Calculated properties

Calculations on Ta₂WOs in Fm3̄m with PET-OMat-S (machine-learned potential) yield a VRH shear modulus G of 126.2 GPa, a polycrystalline Young's modulus (Hill) of 327.0 GPa, a single-crystal elastic constant C11 of 460.2 GPa, a single-crystal elastic constant C12 of 169.0 GPa, a single-crystal elastic constant C44 of 114.8 GPa and a Hill-averaged Poisson ratio of 0.295.